DFT results

Formula; Case; Theory; Remark; Solution energy (taking up rock-salt ScN and giving off wurtzite GaN) [eV per Sc]
a free-standing (0001) film of 7 cation layers cut from wurtzite (P63mc) GaN; 2×2 cell, with 3 × (OH⁻ added on the positive face and H⁺ added on the negative face), doped with 1 Sc for Ga per 35 Å² cell, dopants in the outermost cation layer at the polarization's negative face; PBEsol on r²SCAN+rVV10 geometries; not checked against measurements; 1.272